Computed values

We ran DFT-LDA on CdNiPt2 (space group No. 12) and found that its volume is 14.5 Å³/atom.